DFT results

At the PBE+D3(BJ) level, a sheet of BiSbSTe2 [R3m] (1 layer) (remark: doubtful) shows an ionization potential of 6.03 eV.
According to DFT-PBE, the (100) surface of Si3CGe2 [I-4m2] (7.2 Å film) has a theoretical band gap of 0.00 eV.